Crystal; System; Functional; Remark; Harmonic wavenumber [cm-1]
hydroxylated (101) face of α-cristobalite SiO2 with 4.9 OH nm⁻² present as single silanols; "loss peak (mostly the O-H stretch of weakly hydrogen-bonded OH bonded to Si; the higher in wavenumber of 2 such) in the infrared difference spectrum (after less before, reacting groups only, field normal to the surface, 20 cm-1 line width) of the step O-H* + RuCpEt(CO)2 → O-Ru(C5H5)(CO)2* + C2H6, 1.6 nm² cell"; r²SCAN+rVV10; "such values missed their lab check in r2SCAN+rVV10; the product may have lower forms"; 3773